Calculations on monoclinic VBaAs2O8 [C2/m, #12] with r2SCAN yield a largest on-site spin moment of 0.857 μB.

Calculations on monoclinic H4FeO2Br2 [C2/m, #12] with r2SCAN+rVV10 yield a largest on-site spin moment of 3.482 μB.

With PBEsol, we obtain for monoclinic V2MgP2O10 [C2/m, #12] a largest on-site spin moment of 0.738 μB.

With AM05, we obtain for trigonal Mo2FeCsO8 [P-3, #147] (remark: not the ground state) a largest on-site spin moment of 3.982 μB.

With PBEsol+SOC, we obtain for a (001)-oriented film of neodymium monotelluride (NdTe) (ca. 10 Å thick) a largest on-site spin moment of 3.265 μB and a max. abs. orbital moment on a single atom of 2.868 μB.

Calculations on ErMnO3 [Pnma] with PBEsol yield a largest on-site spin moment of 2.816 μB.

With PBEsol, we obtain for orthorhombic MnUO4 [Imma, #74] a largest on-site spin moment of 4.114 μB.

Calculations on a free-standing 2D crystal of monoclinic NiS6F2 [C2/m, #12] (2-layer stack) with r2SCAN+rVV10 (remark: not the ground state) yield a largest on-site spin moment of 1.636 μB.

With PBEsol, we obtain for a C_O center (next to 3 Al) in orthorhombic magnesium aluminum oxide (MgAl2O4) [Cmcm, #63] (6.25% C-doped) (remark: doubtful: two programs disagree under PBEsol) a largest on-site spin moment of 0.989 μB.

Calculations on Cs2MoF6 [P-3m1] with rVV10 yield a largest on-site spin moment of 1.644 μB.

Calculations on a tetragonal AgCoHf4(101) slab [P4/mmm, #123] (d_slab = 9.1 Å) with HSE06 (remark: doubtful) yield a largest on-site spin moment of 1.669 μB.

Calculations on a monoclinic TiMn2Se4(010) slab [Cm, #8] (d_slab = 3.5 Å) with HISS yield a largest on-site spin moment of 4.612 μB.

Calculations on monoclinic MnAgBr3 [C2/m, #12] with r2SCAN yield a largest on-site spin moment of 4.499 μB.

Calculations on orthorhombic nickel metavanadate (NiV2O6) [Amm2, #38] with MS-PBEl yield a largest on-site spin moment of 1.634 μB.

Calculations on rhombohedral TiHfFeLiO6 [R3, #146] with TASK yield a largest on-site spin moment of 4.225 μB.

Calculations on the (010) surface of Mn2ZrWO8 [Cmmm] (3.5 Å film) with r2SCAN (remark: not the ground state) yield a largest on-site spin moment of 3.438 μB.

With r2SCAN, we obtain for a Sb_Cu center in ilmenite-type VCuO3 [R-3, #148] (site fraction 1/8) (remark: doubtful: two programs disagree under PBEsol) a largest on-site spin moment of 1.118 μB.

Calculations on a (001)-oriented film of HfIn2O5 (~11 Å thick, indexed on the ordered crystal's axes, outermost In replaced by V) with HSE06 yield a largest on-site spin moment of 1.833 μB.

With PBEsol+U, we obtain for monoclinic MnHfO4 [P2/c, #13] (remark: not the ground state) a largest on-site spin moment of 2.949 μB.

Calculations on a trigonal IrBaSbO6(11-20) slab [P312, #149] (d_slab = 5.3 Å) with r2SCAN+D3(BJ) yield a largest on-site spin moment of 0.000 μB.

With HISS, we obtain for orthorhombic NiCo3Ca4O4 [Fmmm, #69] a largest on-site spin moment of 1.441 μB.

With LDA, we obtain for orthorhombic ZrMnCu2S4 [Fmm2, #42] a largest on-site spin moment of 3.846 μB.

Calculations on the (110) surface of HfV2O6 [C2/m] (9.7 Å film) with HSE06 yield a largest on-site spin moment of 0.803 μB.

Calculations on wurtz-kesterite SnCoLi2S4 with PBEsol yield a largest on-site spin moment of 2.131 μB.

With r2SCAN, we obtain for a monoclinic MnCrY2O6(010) slab [P21/c, #14] (d_slab = 8.5 Å) (remark: not the ground state) a largest on-site spin moment of 3.370 μB.

With PBEsol, we obtain for a P_O center (site 2 of 2) in beta-BeH2O2 (site fraction 1/16) (remark: doubtful: the result may have an error that comes from the set-up or the analysis) a largest on-site spin moment of 0.111 μB.

With mBEEF, we obtain for the (100) surface of CuZrF6 [C2/m] (8.6 Å film) a largest on-site spin moment of 0.813 μB.

With LDA, we obtain for CsKOs2F12 [R-3m] a largest on-site spin moment of 1.928 μB.

Calculations on a Heusler InPd2Dy(110) slab (d_slab = 4.7 Å) with PBEsol+SOC yield a largest on-site spin moment of 4.425 μB and a max. abs. orbital moment on a single atom of 2.924 μB.

Calculations on a neutral Fe vacancy in Ba3Fe2InO9 [P-3m1] (30-atom cell) with HSE06 yield a largest on-site spin moment of 3.052 μB.

With r2SCAN, we obtain for a cubic ReEuBa2O6(110) slab [Fm-3m, #225] (d_slab = 6.0 Å) (remark: not the ground state) a largest on-site spin moment of 6.405 μB.

With r2SCAN+D3(BJ), we obtain for an As_O center (next to 1 W) in wolframite-type magnesium tungsten oxide (site fraction 1/16) (remark: doubtful: differences from other cells or methods may come from unequal k-meshes, smearings or other settings) a largest on-site spin moment of 0.319 μB.